compound	space group	case	method	remark	result
Br-substituted bixbyite Y2O3(111) (initially bare, 3.1 O nm⁻² replaced, 2 Br for each)	-	reaction O(surface) + Br2(g) → 2 Br(surface) + 1/2 O2(g), 1.94 nm² slab cell	rev-vdW-DF2//r2SCAN+rVV10	not checked against measurements; a rebuilt layer, which a real surface needn't reach	mean ΔE_rxn from zero up to this coverage -1.31 eV
4H-SiC	P63mc	Be on Si's site next to Ti on Si's site, 4H polytype, charge 0, spin 1, on the hexagonal site of Si and the quasi-cubic site of Si, about Cs symmetry	DD-PBE0 on HSE06 geometries	such values missed their lab check; not corrected for spin contamination	ZFS parameter D (spin-spin only) 1915 MHz; absolute value of the rhombic ZFS parameter E (spin-spin part) 366 MHz
initially adsorbate-free monoclinic ZrO2(-111) after uptake of 6.8 HBr per nm²	-	reaction HBr(g) → HBr(surface, split or whole), 1.33 nm² slab cell	HSE06//r2SCAN+rVV10	not checked against measurements; a rebuilt layer, which a real surface needn't reach	average reaction energy from 5.3 per nm² to this coverage -0.15 eV
(10-14) MnCl2 surface	-	reaction Mn(OCH3)* + Cl* → Mn vacancy + MnCl(OCH3)(g) at a top Mn atom (originally bonded to 5 Cl), 1.58 nm² slab cell	HSE06-D3(BJ)//r2SCAN+rVV10	not checked against measurements	energy change on desorption of the etch product 3.35 eV
GaAs(110), with one OH on each top Ga and one H on each top As	-	band of the bend of OH bonded to Ga (5 modes per cell) at the reacting site before the step O-H* + MoO2Cl2 → O-MoO2Cl* + HCl, 1.4 nm² cell	rev-vdW-DF2	not checked against measurements	IR intensity per cell from the dynamic dipole normal to the surface 77 km/mol
Al(CH3)3 adsorbed on Al/Ni-terminated NiAl(110) precovered with 3.2 PF3 per nm²	-	0.94 nm² cell	optB88-vdW//rev-vdW-DF2	the same calculation in rev-vdW-DF2 missed its lab check on clean surfaces; it may split as it lands	binding energy to the surface (negative if bound) -0.58 eV; change in adsorption energy relative to the clean surface (positive = weaker binding) 0.36 eV
aqueous H2O2/NH3 oxidation of the Si-H bond, with Si(SiH3)2(OH)-H as a cluster model of silicon	-	multi-step oxidation pathway, 3 extra explicit waters, 1 mol L⁻¹ pre-associated etchant	ωB97M-V/SMD//B3LYP-D4	this method missed its lab check	G_rel of the reactant complex (RC) at 25 °C, with the infinitely separated reactants set to zero 18.8 kJ/mol; Gibbs free energy difference ΔG at 25 °C of transition state 1 (Si-O formation accompanied by H transfer) with respect to the sum of the isolated reactants 35.2 kJ/mol; Gibbs free energy change for forming the intermediate adduct from the separated reactants at 25 °C 27.9 kJ/mol; G_rel of TS2 (H–O formation, Si–H and O–O scission, 25 °C, zero at isolated reactants) 99.9 kJ/mol; ΔGPC relative to isolated reactants (T = 25 °C) -415.2 kJ/mol
the second transition state in the aqueous cleavage of the Ga-N bond of Ga(NH2)2(NH3)-NHGa(NH2)2(NH3) (a cluster model of GaN) by HF	-	3 further explicit waters, etchant at 1 mol/L, a path on which the metal first binds the new group; at this point: Ga-N breaks	B3LYP-D4/C-PCM	-	r(Ga–N_leaving) 2.999 Å; magnitude of the unstable-mode frequency 89 cm^-1